We ran r2SCAN on La3 Ru2 Zn4 in C2/m and found that its unit-cell parameter a is 11.70 Å, its b-axis lattice constant is 4.110 Å, its c is 8.845 Å, its ρ is 7.351 g/cc, its average nearest-neighbor distance is 2.686 Å and its lattice angle β of the conventional cell is 110.8 degrees. We ran PET-OMat-S (machine-learned potential) on Ge2 Hf2 Zr1 in P4/mbm and found that its cell volume per atom is 19 Å^3/atom. We ran PBEsol on La1 Mn1 O6 Sb1 in P312 and found that its unit-cell parameter a is 5.122 Å, its c is 5.180 Å, its ρ is 5.807 g/cc, its average nearest-neighbor distance is 1.971 Å, its minimum first-shell coordination distance d$_{min}$ of Mn is 1.901 Å and its longest Mn–X distance (X = first-shell neighbor) is 1.901 Å. When Fe1 Ru2 in I4/mmm is calculated with PBEsol, the formation energy per atom is 0.1 eV per atom. We ran r2SCAN on C1 Li1 N1 in Pnma (+3.6% shear strain between [001] and [010]) and found that its strain energy is 0.477 meV atom⁻¹ and its shear component of the stress tensor is 0.143 GPa. We ran PBEsol on Ti6CrAl5 in P2/m and found that its formation energy per atom is -0.3 eV per atom. When Pt1 Ti3 in Cmcm is calculated with HSE06 (remark: doubtful: it relaxed to a cell whose proportions differ from the given one's by over 8%), the Debye temperature derived from elastic moduli is 268.0 K. When TiW2CrN4 in P3m1 (-3.6% biaxial strain in the (0001) plane, other dimensions held) is calculated with CHGNet 0.3.0 (machine-learned potential), the strain energy is 44.72 meV atom⁻¹ and the mean in-plane stress (negative in compression) is -23.80 GPa.